Calculated properties

- gas-phase reaction WO2Cl2 + SiH3N(CH3)2 → WO2(N(CH3)2)Cl + SiH3Cl: PBE0-D3(BJ)//ωB97X-D3(BJ) (remark: not checked against measurements) heat of reaction ΔH at 298 K -34.0 kJ/mol
- gas-phase reaction Ru(tmm)(CO)2 + SiH3NHSiH3 → RuH(N(SiH3)2)(tmm)(CO)2, second reactant: a molecular model of an imide bridge; surface modeled: silicon nitride; tmm: trimethylenemethane: r2SCAN-D4//ωB97X-D3(BJ) (remark: not checked against measurements; the pair has a much lower bound form, so the molecule may stay on the site instead; a species has a lower, rearranged form; a species is a high-lying triplet, not what would really form) heat of reaction ΔH at 298 K 130.2 kJ/mol
- the gas-phase reaction Ru(Me-amd)2(CO)2 → Ru(Me-amd)2(CO) + CO, Me-amd: N,N'-dimethylacetamidinate: optB88-vdW//PBE0-D3(BJ) (remark: the same calculation in ωB97M-V missed its lab check) ΔH_rxn at 298 K 200.6 kJ/mol
- the gas-phase reaction SiMe(OMe)3 → SiHMe(OMe)2 + HCHO: ωB97M-V//PBE0-D3(BJ) (remark: not checked against measurements) heat of reaction at 298 K (ΔH, negative if exothermic) 206.1 kJ/mol, reaction Gibbs free energy at 298 K and 1 bar 159 kJ/mol, reaction Gibbs free energy at 500 K and 1 bar 126 kJ/mol, reaction Gibbs free energy at 700 K and 1 bar 92 kJ/mol